With PBE, we obtain for a rocksalt magnesium selenide(110) slab (Fm$\bar{3}$m, no. 225) (7.8 Å thick film) a surface energy of 0.63 J/m2.
Calculations on a RbLuOS(11$\bar{2}$0) slab (R3m, no. 160) (7.4 Å thick film) with PBEsol yield a VBM depth below vacuum of 3.96 eV.
Calculations on a substitutional titanium dopant in ferrite (iron) (1 out of 32) with SevenNet-l3i5 (machine-learned potential) yield an energy of substitution of -0.88 eV.
Calculations on a freestanding sheet of Sn$_2$GeSe$_6$ (P$\bar{3}$1m, no. 162) (number of layers: 2) with r2SCAN+D3(BJ) yield a cleavage energy E$_{cl}$ of 0.30 J/m2.